First-principles data

## TiWO5 (Pm), +1% biaxial strain in the (001) plane
r²SCAN results
average volume per atom: 12 Å^3/atom